Crystal  Symmetry  Case  Theory  Remark  Result
Nb2CuAl3  P6_3/mmc  (10-10) facet, 8.8 Å film  mBEEF  -  density of states within about 0.2 eV of the Fermi level 0.576 states/eV per atom
CaZnGe  P6_3/mmc  (11-20) facet, 6.4 Å film  DFT-r2SCAN  -  density of states within about 0.2 eV of the Fermi level 0.437 states/eV per atom
Pd3Se2  Cmcm  Cl_{Se} (8-fold site), 1 in 12  r²SCAN+SOC  doubtful: it includes the strain energy of another functional's geometry  substitution energy 0.19 eV
Sr2AuBi  Fm-3m  -  mTASK  -  computed smallest direct gap 1.575 eV
strontium tellurite  P2_1/c  Ga_{Te}, 1 in 8  DFT-PBEsol  -  substitution energy 0.60 eV
Zr3Mn3Ge2Si  P-62m  (10-10) surface, 11.3 Å film  HSEsol  doubtful: it includes the strain energy of another functional's geometry  surface energy 2.44 J/m²
Na2NiO2  Cmc2_1  Co_{Ni}, 1 in 6  r²SCAN+rVV10  -  net spin moment of the cell 3 μB; largest spin moment on one atom 2.511 μB
Mg2Cd2ZnTe5  Cm  neutral Mg_{Zn}, 40-atom cell, from the pure elements  optB88-vdW  doubtful: it includes the strain energy of another functional's geometry  formation energy -1.24 eV
Cr4InAlC2  P-6m2  (11-20) facet, 4.3 Å film  DFT-PBEsol  -  density of states within about 0.2 eV of the Fermi level 0.642 states/eV per atom; spin polarisation near the Fermi level 27.37 %; largest spin moment on one atom 1.266 μB
γ2-Mn5Al8  R3m  Fe_{Mn} (next to 6 Al and 6 Mn), 1 in 10  DFT-PBEsol  -  density of states within about 0.4 eV of the Fermi level 0.666 states/eV per atom; spin polarisation near the Fermi level -9.74 %; net spin moment of the cell 2.192 μB; largest spin moment on one atom 1.039 μB
CuCdAlS3  Cm  (010) surface, 3.8 Å film  DFT-r2SCAN  -  ionization energy 5.50 eV
η-Ti4Cu2O  -  B_{O}, 1 in 4  DFT-HSE06  -  density of states within about 0.4 eV of the Fermi level 0.366 states/eV per atom; spin polarisation near the Fermi level -9.48 %; net spin moment of the cell 10.44 μB; largest spin moment on one atom 0.514 μB
Ti2W2C3  C2/m  (1 1 0) facet, 8.7 Å film  r²SCAN+SOC  -  computed band gap 0.00 eV
Li2TeCl6  P-31m  sheet, 2 layers  r²SCAN+D3(BJ)  -  electron affinity 4.36 eV
Zr2TiSn  P4/mmm  Ta substituting for Zr, 1 in 16  DFT-r2SCAN  -  lattice constant a 4.285 Å; lattice constant c 4.499 Å; mean distance from the doped site to its 12 nearest neighbours 3.032 Å; change in volume per atom -0.968 %
Nb5Mo4Fe  P4/mmm  -  SevenNet-0 (machine-learned potential)  -  lowest optical phonon at the zone centre (negative if imaginary) 40.89 cm⁻¹